Crystal; Space group; Method; Remark; Result
LiYNiSi; F-43m; r²SCAN; -; "density ρ 5.07 g/cm3; formation energy with respect to competing phases 90 meV/atom; E_coh 4.29 eV per atom"
Co₂O(SO₄); I4₁/amd; r²SCAN+U; -; net spin moment 0.00 μB per atom
EuTa₂B₆; Immm; r²SCAN; -; net spin moment 0.00 μB per atom
Dy3MgC; Pm-3m; r²SCAN+rVV10; 4f moments left out; net spin moment 0.22 μB per atom
TlCu₂F₇; Imma; a study of an altermagnet's splitting in HSE06 (with r²SCAN+rVV10's k-mesh correction); from a coarse k-mesh; mean AM spin splitting at the HSE06 level 0.051 eV
BiSbCl₆; P2₁; HSE; -; computed direct band gap 4.29 eV
WMn₅B₄; P4₁2₁2; r²SCAN; -; ΔHf -0.33 eV per atom
Ti₄BeSi₃; I4/mcm; r²SCAN; -; net spin moment 0.00 μB per atom
AlOF; P-3; HSE06+D3; -; mean atomic volume 9.6 Å³ per atom
KCuSe; I4/m; r²SCAN; -; ΔHf -0.79 eV per atom
KPdPS₄; P4₂/mnm; DD-r²SCANH with spin-orbit coupling; -; DD-r²SCANH direct–fundamental gap difference Eg,dir − Eg 0.00 eV
mullite-type YMn₂O₅; -; r²SCAN+U; -; mean atomic volume 11.0 Å³ per atom